DFT results

| Compound | System | Theory | Remark | Result |
|---|---|---|---|---|
| H interstitial in amorphous In-Ga-Zn-O (In:Ga:Zn = 1:1:4) | Fermi level at the conduction band minimum, against ½H2 | HISS | a learned potential made the glass; the activation energy is too high, to judge by measurements | standard deviation over samples of the lowest formation energy plus long-range migration barrier (charge +1) 0.14 eV |
| gas-phase ion-pair formation e⁻ + [InH3]2 → InH3⁺ (as loosely held pieces) + InH3⁻ + e⁻ | - | ωB97M-V//ωB97X-D3(BJ) | not checked against measurements | thermochemical threshold energy at 0 K 10.03 eV |